Calculated properties

ordered In0.5Ga0.5Sb in P3m1 | DFT-LDA (remark: without LO-TO splitting) | ω_max(Γ) 210 cm⁻¹
ordered AlSe0.5S0.5 in P-6m2 | rev-vdW-DF2 (remark: without LO-TO splitting) | ω_max(Γ) 472 cm⁻¹